- aqueous Hf–N bond cleavage by H2O2 (O–O bond intact) in the HfF3-NH2 cluster model of an oxidized hafnium nitride surface, 3 extra explicit H2O, [etchant] = 1 M, incoming ligand coordinates to the metal first: LC-ωPBE-D3(BJ)/SMD//B3LYP-D4 (remark: this method missed its lab check; includes the metal's uptake of water; the metal may hold too few waters) relative free energy of the product complex (PC) at 25 °C, with the sum of the isolated reactants set to zero -162.6 kJ/mol
- Si-Si bond cleavage in SiH2(SiH3)-SiH3 (a cluster model of silicon) by F⁻ in aqueous solution, microsolvated by 6 extra waters, 1 mol/L etchant, associative route: PBE0-D3(BJ)/SMD//B3LYP-D4 (remark: this method missed its lab check) relative free energy of the product complex (PC) at 25 °C, with the sum of the isolated reactants set to zero -10.2 kJ/mol
- HF-mediated Ge–O bond breaking with H3O⁺ participation in the oxidized-SiGe model compound Ge(OH)F2-OSiH3 in water, associative route in 1 M pre-associated etchant with 3 extra explicit solvent waters: LC-ωPBE-D3(BJ)/SMD//B3LYP-D4 (remark: this method missed its lab check) relative free energy of the product complex (PC) at 25 °C, with the sum of the isolated reactants set to zero -13.8 kJ/mol
- aqueous Ge(OH)3-OSiH3 + H3PO4 reaction (Ge–O cleavage, SiGe oxide cluster model), etchant 1 mol dm⁻³, 1 additional explicit solvent water, associative mechanism: PBE0-D3(BJ)/SMD//B3LYP-D4 (remark: this method missed its lab check) relative free energy of the product complex (PC) at 25 °C, with the sum of the isolated reactants set to zero 9.3 kJ/mol
- breaking of the Si–N bond by two molecules of aqueous HF in a Si(NH2)F2-NHSiH3 cluster representing silicon nitride, associative route in 1 M pre-associated etchant with 3 extra explicit solvent waters: ωB97M-V/SMD//B3LYP-D4 (remark: this method missed its lab check) relative free energy of the product complex (PC) at 25 °C, with the sum of the isolated reactants set to zero -123.8 kJ/mol
- cleavage of the Si–O bond by aqueous OH⁻ in the Si(OH)2F-OSiH3 cluster model of SiO2, microsolvated by 6 extra waters, 1 mol/L etchant, associative route: ωB97M-V/SMD//B3LYP-D4 (remark: this method missed its lab check) relative free energy of the product complex (PC) at 25 °C, with the sum of the isolated reactants set to zero -22.8 kJ/mol
- OH⁻ attack on the Si-Si bond of Si(NH2)3-SiH3 in water (cluster model of silicon-rich silicon nitride), microsolvated by 3 extra waters, 1 mol/L etchant, associative route: r2SCAN-D4/SMD//B3LYP-D4 (remark: this method missed its lab check) relative free energy of the product complex (PC) at 25 °C, with the sum of the isolated reactants set to zero -96.5 kJ/mol
- H2PO4⁻ attack on Si(OH)F2-OH in aqueous solution with Si–O bond cleavage, microsolvated by 3 extra waters, 1 mol/L etchant, associative route: LC-ωPBE-D3(BJ)/SMD//B3LYP-D4 (remark: this method missed its lab check) relative free energy of the product complex (PC) at 25 °C, with the sum of the isolated reactants set to zero 6.6 kJ/mol
- oxidation of the Si–Ge bond in Si(OH)3-GeH3 (a cluster model of SiGe) by aqueous H2O2 in the presence of F⁻, microsolvated by 3 additional waters, 1 M etchant with its components preassociated, oxidation via a stepwise route: r2SCAN-D4/SMD//B3LYP-D4 (remark: this method missed its lab check) relative free energy of the product complex (PC) at 25 °C, with the sum of the isolated reactants set to zero -469.7 kJ/mol
- Hf-O bond-breaking reaction in wet etching of Hf silicate by aqueous H3PO4 (cluster model Hf(OSiH3)2(OH)-OSiH3), 3 extra explicit H2O, [etchant] = 1 M, incoming ligand coordinates to the metal first: ωB97M-V/SMD//B3LYP-D4 (remark: this method missed its lab check; includes the metal's uptake of water; the metal may hold too few waters; forms with a further bridge, which can be much lower, were left out) relative free energy of the product complex (PC) at 25 °C, with the sum of the isolated reactants set to zero -60.1 kJ/mol
- the aqueous cleavage of the Si-Ge bond of SiH2(OH)-GeH3 (a cluster model of SiGe) by F⁻ with NH4⁺, 3 further explicit waters, etchant at 1 mol/L, its parts already together, associative path: LC-ωPBE-D3(BJ)/SMD//B3LYP-D4 (remark: this method missed its lab check) relative free energy of the product complex (PC) at 25 °C, with the sum of the isolated reactants set to zero -55.3 kJ/mol
- HF-mediated Si–O bond scission in the SiO2 model cluster Si(OH)3-OSi(OH)2F in water, microsolvated by 3 extra waters, 1 mol/L etchant, associative route: LC-ωPBE-D3(BJ)/SMD//B3LYP-D4 (remark: this method missed its lab check) relative free energy of the product complex (PC) at 25 °C, with the sum of the isolated reactants set to zero 12.0 kJ/mol
- wet-etch step in which aqueous F⁻ together with NH4⁺ breaks the Si-Ge bond of SiH(OH)2-GeH3 (cluster model for SiGe), associative route in 1 M pre-associated etchant with 3 extra explicit solvent waters: LC-ωPBE-D3(BJ)/SMD//B3LYP-D4 (remark: this method missed its lab check) relative free energy of the product complex (PC) at 25 °C, with the sum of the isolated reactants set to zero -68.4 kJ/mol